{"compound": "SiH3F* → SiH2F* + H* step on the Si-terminated RhSi(011) slab (MnP prototype, axes b < a < c)", "method": "rev-vdW-DF2", "remark": "this method missed its lab check; no saddle was found on the path", "energy of the proposed path's top above the adsorbed reactant [eV]": 0.29, "energy of the proposed path's top relative to the gas-phase reactant [eV]": -0.38}
{"compound": "Si-Si bond oxidation by H2O2 in water (silicon cluster model Si(SiH3)2(OH)-SiH3)", "system": "6 more waters included explicitly, 1 mol dm⁻³ etchant, oxidation proceeds stepwise", "method": "ωB97M-V/C-PCM//B3LYP-D4", "remark": "this method missed its lab check; the change with temperature is unreliable", "log10 of the Eyring rate per bond in s⁻¹ (80 °C, 1 mol/L of etchant)": -2.8}
{"compound": "gas-phase ligand exchange Ir(acac)(CO)2 + Al(CH3)2Cl → IrCl(CO)2 + Al(acac)(CH3)2", "system": "acac: acetylacetonate", "method": "ωB97X-D3(BJ)", "transition-state entropy at 298 K and 1 bar (relative to the separated reactants, singlet path, step 1 of 2) [J/(mol K)]": -192.4, "zero-point contribution to the transition-state enthalpy (relative to the separated reactants, singlet path, step 1 of 2) [kJ/mol]": 2.7}
{"compound": "clean TiO2 anatase (101)", "system": "ordered monolayer of the phosphonic acid C12H11O3P (R-PO(OH)2 → RPO3H* + H*, R = biphenyl-4-yl, H* on a surface anion), surface density 2.58 molecules per nm², 1 in each cell", "method": "optB88-vdW on rev-vdW-DF2 geometries", "remark": "this kind of calculation missed its lab check; such changes were mostly too negative", "change in work function on coating (the step in the vacuum level, with no band bending) [eV]": -1.81}
{"compound": "aqueous conversion of H3PO4 and GeCl(OH)3 into HCl and P(O)(OH)2(OGe(OH)3)", "system": "purely implicit solvation in pure water, undissociated molecules at 1 M", "method": "LC-ωPBE-D3(BJ)/SMD//B3LYP-D4", "remark": "checked against only a few measurements", "Gibbs energy of reaction at 25 °C [kJ/mol]": 30.1}
{"compound": "a-In–Ga–Zn–O with cation ratio In:Ga:Zn = 1:3:6", "system": "O atom (bonded to 1 Ga and 3 Zn; 2.64 Å from the defect) at interstitial H (charge -1; as a hydroxyl; nearest metals Zn at 2.4 Å, Zn at 2.4 Å, Zn at 2.6 Å, Zn at 2.7 Å and In at 2.7 Å)", "method": "DFT (r2SCAN)", "remark": "such values missed their lab check; a learned potential made the glass; it may ionize in a larger cell; metals trap two of the electrons, and in HSE06 such forms are almost never as stable as charge +1", "quadrupole coupling C_Q of ¹⁷O [MHz]": 2.09, "field-gradient asymmetry η": 0.60}
{"compound": "a free-standing (001) film of 3 cation layers cut from polar orthorhombic (Pca21) Hf0.5Zr0.5O2", "system": "polar axis c, Hf and Zr in alternate planes, with 1 × (OH⁻ added on the positive face and H⁺ added on the negative face) per 26 Å² cell", "method": "r2SCAN+rVV10", "remark": "not checked against measurements; sensitive to the arrangement of H; the k-mesh can miss a band edge", "electron affinity (from the bulk band edge, polarization's positive face) [eV]": 2.38, "electron affinity (from the bulk band edge, polarization's negative face) [eV]": 2.66}
{"compound": "Si(001)–SiO2 interface model 2", "system": "Si atom (bonded to 4 O at 1.58 to 1.80 Å; 0.0 Å from the defect's centre; 1.5 Å into the amorphous SiO2 from the interface) at a Si dangling bond (backed by three O) (charge +1; 1.5 Å into the amorphous SiO2 from the interface) in a stack", "method": "hybrid DFT (HSE06)", "remark": "one small model of the interface", "intrinsic-atomic-orbital (IAO) charge of Si (ground state) [e]": 1.81}
{"compound": "(3-aminopropyl)triethoxysilane adsorbed on amorphous Si2N2O with 1.7 NH2, 3.4 OH and 3.4 NH per nm²", "system": "coverage 0.85 per nm², intact", "method": "ωB97M-V//r2SCAN+rVV10", "remark": "not checked against measurements; one small patch, and a learned potential made the glass; the surface is metastable, as it has a lower form", "adsorption energy (negative if bound) [eV]": -1.47}
{"compound": "the reaction CNH2* → NH2* + C* on Al/Ni-terminated NiAl(110)", "method": "rev-vdW-DF2", "remark": "not checked against measurements", "reaction energy (each species adsorbed separately) [eV]": -0.30}
{"compound": "a-Al2O3 (7.2 OH/nm²)", "system": "surface Al atom (bonded to 5 O, and to O of the adsorbate; 1.9 Å below the adsorbate-free surface's top heavy atom) beside intact adsorbed MeSO3H, θ = 0.90 nm⁻²", "method": "r2SCAN ΔSCF on r2SCAN+rVV10 geometries", "remark": "its lab check passed, but had no case like this; one small patch, and a learned potential made the glass; the surface is metastable, as it has a lower form; its calibration, in a metal, may not carry over; at best metastable, as a reacted form is lower", "core-level Al 2p3/2 binding energy (from the vacuum level of the adsorbate-free surface, calibrated to one measured line) [eV]": 80.11}
{"compound": "tetragonal diplatinum silicide (301) surface", "space_group": "I4/mmm, No. 139", "system": "outer planes as cut: Pt/Si/Pt/Pt at depths of 0.0/0.3/0.6/1.3 Å, axes: 4.0 × 4.0 × 6.0 Å", "experiment": "Pt2Si (I4/mmm): work function = 5.6 eV (approximate mid-value of reported values)", "method": "r2SCAN+rVV10//rev-vdW-DF2", "remark": "not checked against measurements", "work function [eV]": 5.21}
{"compound": "hydroxylated β-Ga2O3(010), with 5.8 terminal OH and 5.8 bridging OH per nm², after adsorbing 0.7 HCl per nm²", "system": "1.37 nm² cell", "method": "r2SCAN+rVV10", "remark": "from a provisional projection", "mean ICOHP of the intact back bonds to O before the modification (surface Ga bonded to 1 Cl of the added atoms) [eV]": -4.88, "mean ICOHP of the intact back bonds to O after the modification (surface Ga bonded to 1 Cl of the added atoms) [eV]": -4.87}
{"compound": "PF3(ads) → PF2(ads) + F(ads) on the Ru(0001) surface", "method": "rev-vdW-DF2", "remark": "this method missed its lab check", "activation barrier from the adsorbed reactant [eV]": 0.91, "energy of the transition state relative to the gas-phase reactant [eV]": -0.90}
{"compound": "H atom loss from gaseous FeH2(CO) to form FeH(CO)", "method": "r2SCAN-D4//ωB97X-D3(BJ)", "remark": "not checked against measurements; a ground state's spin is unsure", "bond dissociation energy at 0 K [eV]": 1.59}
{"compound": "the aqueous conversion of [Cd(C6H5O7)(H2O)5]⁻ (pentagonal bipyramidal, singlet, ligand bound by 1 alcohol OH and 1 carboxyl O, protonated at coordinated alcohol O) to [Cd(C6H5O7)(H2O)3]⁻ (octahedral, singlet, ligand bound by 1 alcohol OH and 2 carboxyl O, protonated at coordinated alcohol O)", "system": "balanced by liquid water; ligand, in any protonation state: citrate", "method": "ωB97M-V/SMD//B3LYP-D4 with 12 explicit outer waters and a learned potential's vibrations", "remark": "not checked against measurements; unsure by about 10 kJ/mol", "standard Gibbs energy change at 25 °C [kJ/mol]": 3.0}
{"compound": "SiH2Cl2 adsorbed on Si(100)-(2×1), with one Cl on each dimer atom", "system": "coverage 0.85 per nm², intact", "method": "RPBE-D3//r2SCAN+rVV10", "remark": "not checked against measurements", "adsorption energy (negative if bound) [eV]": -0.23}
{"compound": "O_i at the C54-TiSi2(001)/TiN(111) CSL interface (Ti-terminated TiN)", "system": "most stable interstitial site, one solute atom per 1.38 nm², matched at 7:19 surface cells, rotated by 4.2°, TiN strained by -3.1% and -3.6%, with a the shortest axis and c the longest", "method": "DFT (r2SCAN)", "remark": "not checked against measurements; an idealized interface, with no sites tried inside the TiN; may not be fully relaxed; the host has moments that may be an artifact; the interface was relaxed in a higher electronic state", "segregation energy from an interstitial site in bulk TiSi2 (negative if bound) [eV]": -2.77}
{"compound": "a-In–Ga–Zn–O with cation ratio In:Ga:Zn = 2:2:1", "system": "O atom (bonded to 2 Ga and 1 Zn; 3.84 Å from the defect) at interstitial H (charge +1; as a hydroxyl; nearest metals Ga at 2.4 Å, In at 2.6 Å, In at 2.7 Å, In at 3.0 Å and Ga at 3.3 Å)", "method": "HSE06 on r2SCAN geometries", "remark": "such values missed their lab check; a learned potential made the glass; includes a lasting rearrangement of the glass", "quadrupole coupling C_Q of ¹⁷O [MHz]": 5.65}
{"compound": "cubic aluminium antimonide", "system": "point defect C_Al, charge state +1, free-carrier scattering neglected, defect concentration 1 × 10²⁰ cm⁻³", "method": "r2SCAN + T-matrix and Boltzmann transport", "remark": "this method missed its lab check on dopants that give free carriers; the defect's scattering is probably a little low", "lattice thermal conductivity at 200 K [W/(m K)]": 45.0, "lattice thermal conductivity at 400 K [W/(m K)]": 24.5, "lattice thermal conductivity at 600 K [W/(m K)]": 17.0}
{"compound": "free-standing monolayer ZrNCl (β)", "method": "dielectric-dependent range-separated hybrid r2SCAN", "calculated band gap [eV]": 3.88}
{"compound": "α-quartz SiO2", "space_group": "P3221", "system": "F on O's site next to P on Si's site, in its lowest form at each charge", "method": "DFT (r2SCAN)", "remark": "not checked against measurements", "relaxation volume (charge -2, Fermi level at the valence band top) [Å³]": 6.4, "relaxation volume (charge -2, Fermi level at the conduction band bottom) [Å³]": -23.4, "slope of the formation energy with tensile biaxial strain in the (001) plane (charge -2, Fermi level at the valence band top) [meV/%]": -74, "slope of the formation energy with tensile strain under uniaxial stress along [100] (charge -2, Fermi level at the valence band top, minimum over orientations) [meV/%]": -65, "slope of the formation energy with tensile strain under uniaxial stress along [100] (charge -2, Fermi level at the valence band top, maximum over orientations) [meV/%]": -3}
{"compound": "gas-phase EI fragmentation pathway GeCl2(PH3) + e⁻ → [GeCl2]⁺ + PH3 + 2e⁻", "method": "B2GP-PLYP-D3(BJ)//ωB97X-D3(BJ)", "remark": "not checked against measurements", "thermochemical threshold energy at 0 K [eV]": 10.53}
{"compound": "electron-attachment-induced cleavage of vapor-phase MoO2Br2 into neutral MoOBr2 and the atomic oxygen anion", "method": "PBE0-D3(BJ)//ωB97X-D3(BJ)", "remark": "not checked against measurements", "thermochemical threshold energy at 0 K [eV]": 4.46}
{"compound": "Janus MoSSe homobilayer with atomic sequence S-Mo-Se-Se-Mo-S and stacking sequence AbA BcB from bottom to top", "system": "anion positions in capital letters, lowest atomic plane first", "method": "DFT (LDA)", "remark": "not checked against measurements", "calculated band gap [eV]": 1.28}
{"compound": "amorphous InZnO_x (In/Zn = 1/2)", "system": "O atom (bonded to 1 In and 3 Zn; 3.82 Å from the defect) at interstitial H (charge +1; as a hydroxyl; nearest metals Zn at 2.5 Å, Zn at 2.6 Å, In at 2.6 Å, In at 2.6 Å and Zn at 2.8 Å)", "method": "DFT (r2SCAN)", "remark": "not checked against measurements; a learned potential made the glass; without the cell's charged background, about 0.2 eV higher per unit of positive charge; with the core hole its sign may differ", "initial-state O 1s binding-energy shift (relative to its element's mean in the defect-free film) [eV]": -0.14, "initial-state O 1s binding-energy shift (relative to the same atom without the defect) [eV]": 0.14}
{"compound": "the aqueous cleavage of the Si-O bond of SiF3-OSiH3 (a cluster model of SiO2) by water (helped by NH3)", "system": "3 further explicit waters, etchant at 1 mol/L, associative path", "method": "LC-ωPBE-D3(BJ)/SMD//B3LYP-D4", "remark": "this method missed its lab check", "Gibbs energy of the fourth intermediate relative to the separated reactants (adduct, 25 °C) [kJ/mol]": 1.3, "Gibbs energy of the product complex relative to the separated reactants (25 °C) [kJ/mol]": -34.5}
{"compound": "tetragonal (P42/nmc) HfO2:Ba with Ba at a cation-site fraction of 3.12% and compensating V_O at an O-site fraction of 1.56%", "system": "εxx = εyy = -2% referred to the polar phase's (001) plane, this phase's own lowest-energy orientation, one SQS realization, Hf31BaO63", "method": "r2SCAN+rVV10", "remark": "the tetragonal cell is distorted, and is tetragonal only on average", "mean Born effective charge of Ba [e]": 2.80, "mean Born effective charge of Hf [e]": 5.24, "mean Born effective charge of O [e]": -2.62}
{"compound": "the reaction CH3OH* → CH3O* + H* on Si-terminated NiSi2(111)", "method": "harmonic transition-state theory on rev-vdW-DF2", "remark": "this method missed its lab check on barriers", "log10 of the forward rate constant in s⁻¹ (200 °C)": 10.1, "log10 of the forward rate constant in s⁻¹ (300 °C)": 10.5, "log10 of the forward rate constant in s⁻¹ (400 °C)": 10.9, "log10 of the backward rate constant in s⁻¹ (300 °C, per site at unit coverages)": 0.1, "log10 of the reaction probability per collision from the gas (300 °C)": -1.8}
{"compound": "dissociative (e,2e) ionization of gas-phase TiF(OH)2 to OH⁺ and neutral TiF(OH)", "method": "CCSD(T)//ωB97X-D3(BJ)", "remark": "not checked against measurements", "thermochemical threshold energy at 0 K [eV]": 18.24}
{"compound": "GaAs (F-43m) with Bi on 1.56% of the As sites (3.4×10²⁰ cm⁻³)", "system": "periodic array of neutral dopants, at the undoped r2SCAN lattice, no spin-orbit coupling", "method": "TASK on r2SCAN geometries", "remark": "not checked against measurements", "shift of the valence band edge on doping (aligned at the host's cores) [eV]": 0.054, "spectral weight kept by the valence band edge [%]": 94, "share of the valence band edge on Bi [%]": 4.9, "shift of the conduction band edge on doping (aligned at the host's cores) [eV]": 0.003, "spectral weight kept by the conduction band edge [%]": 98, "share of the conduction band edge on Bi [%]": 0.3}
{"compound": "iron substituting for aluminum at the 180-degree domain wall on (21-30) in wurtzite AlN", "system": "IDB* inversion domain boundary, kinks every 2½ unit cells, wall step by motion of these kinks, defect charge 0, 1 defect per 82 Å² of wall", "method": "HSE06 on r2SCAN+rVV10 geometries", "remark": "not checked against measurements", "binding energy to the wall (positive if they attract) [eV]": 0.018, "size of its energy difference between the two domains [eV]": 0.000}